Simulation summary

Pb on Ga's site in wurtzite GaN (P63mc) (charge 0, spin 1/2, about C3v symmetry) was studied in r2SCAN on HSE06 geometries, where its summed spin population Σρ(Ga) equals 0.03 electrons, its summed spin population Σρ(N) equals 0.79 electrons and its summed spin population Σρ(Pb) equals 0.18 electrons. A nearest-neighbor Hf<sub>In</sub>–Li<sub>Zn</sub> pair in InGaZnO<sub>4</sub> (P2/m) (Ga and Zn arranged in rows, spin-1/2 defect of charge +1, on the In site surrounded by 6 O at 2.19 Å on average, symmetry close to C1) was studied in r2SCAN on HSE06 geometries, where its summed spin population Σρ(Ga) equals -0.02 electrons, its summed spin population Σρ(Hf) equals 0.00 electrons, its summed spin population Σρ(In) equals 0.00 electrons, its summed spin population Σρ(Li) equals 0.00 electrons, its summed spin population Σρ(O) equals 0.99 electrons and its summed spin population Σρ(Zn) equals 0.04 electrons. Hg<sub>Ga</sub> in beta-Ga<sub>2</sub>O<sub>3</sub> (q = 0, S = 1/2, 6-fold coordinated Ga site with a mean O–Ga distance of 2.00 Å, approximate C1 symmetry) was studied in hybrid DFT (HSE06), where its summed spin population Σρ(Ga) equals 0.00 electrons, its summed spin population Σρ(Hg) equals 0.26 electrons and its summed spin population Σρ(O) equals 0.74 electrons. Within hybrid DFT (HSE06), a nearest-neighbor Ga<sub>Zr</sub>–Sc<sub>Zr</sub> pair in monoclinic ZrO<sub>2</sub> (spin-1/2 center with charge -1 and roughly C1 symmetry) (remark: this charge is never the stable one) is found to have a summed spin population Σρ(Ga) of -0.01 electrons, a summed spin population Σρ(O) of 1.03 electrons, a summed spin population Σρ(Sc) of -0.01 electrons and a summed spin population Σρ(Zr) of -0.02 electrons. Within PBEsol on HSE06 geometries, Ga on In's site next to Mo on In's site in bixbyite In2O3 (Ia-3) (charge +1, spin 1, on the In site with 6 O at a mean 2.18 Å and the In site with 6 O at a mean 2.19 Å, about C1 symmetry) (remark: not a gapped ground state in this method) is found to have a summed spin population Σρ(Ga) of 0.02 electrons, a summed spin population Σρ(In) of 0.18 electrons, a summed spin population Σρ(Mo) of 1.31 electrons and a summed spin population Σρ(O) of 0.50 electrons.